According to DFT (LDA), hexagonal Cd3S2Te (space group P6_3mc, #186) (remark: doubtful: it includes the strain energy of another functional's geometry) has a heat of formation of -0.5 eV atom⁻¹.